Calculated properties

Ba3PdSb2 (Pnma), Sb vacancy by a hydrogen-like model (on r2SCAN+rVV10's band mass) (remark: a hydrogen-like estimate) => donor level below the CBM (HSE06) 0.03 eV
ZnIn2SnP4 (I-42m), Sb on Zn's site by the study of a defect in HSE06 (with r2SCAN's lattice and size correction) => donor level below the CBM (HSE06) 0.03 eV, HSE06 depth of the defect's deepest level from the nearer band edge 0.66 eV